| Compound | Symmetry | Method | Result |
|---|---|---|---|
| orthorhombic LaIrCuAl5 | Imm2 | DFT-r2SCAN | states at Fermi level with spin-orbit coupling 0.32 per eV per atom; cohesive energy with spin-orbit coupling 4.66 eV/atom |
| orthorhombic RbCuAuSe2 | Cmme | r2SCAN+rVV10 | states at Fermi level with spin-orbit coupling 0.62 per eV per atom |
| orthorhombic BaIrAl2 | Cmcm | DFT-r2SCAN | states at Fermi level with spin-orbit coupling 0.43 per eV per atom |
| SrPtSn2 | P21/m | DFT-r2SCAN | states at Fermi level with spin-orbit coupling 0.39 per eV per atom |
| monoclinic SrIn3Bi2 | C2/m | r2SCAN+rVV10 | states at Fermi level with spin-orbit coupling 0.32 per eV per atom |
| monoclinic MnTaS4 | P2/m | r2SCAN+rVV10 | states at Fermi level with spin-orbit coupling 0.29 per eV per atom; cohesive energy with spin-orbit coupling 4.91 eV/atom |
| orthorhombic Pt3Zn | Cmmm | DFT-r2SCAN | states at Fermi level with spin-orbit coupling 0.69 per eV per atom; cohesive energy with spin-orbit coupling 4.57 eV/atom |
| ScTa2Ru3 | P4/mmm | DFT-r2SCAN | states at Fermi level with spin-orbit coupling 0.43 per eV per atom; cohesive energy with spin-orbit coupling 6.80 eV/atom |
| MgWIr2 | P4/mmm | DFT-r2SCAN | states at Fermi level with spin-orbit coupling 0.48 per eV per atom; cohesive energy with spin-orbit coupling 5.88 eV/atom |
| CaIrPdSn2 | P4/nmm | DFT-r2SCAN | states at Fermi level with spin-orbit coupling 0.50 per eV per atom |
| tetragonal La5Ir3 | P4/ncc | DFT-r2SCAN | states at Fermi level with spin-orbit coupling 0.83 per eV per atom; cohesive energy with spin-orbit coupling 5.51 eV/atom |
| orthorhombic CrMnPt2 | Pmmm | DFT-r2SCAN | states at Fermi level with spin-orbit coupling 0.56 per eV per atom; cohesive energy with spin-orbit coupling 4.85 eV/atom |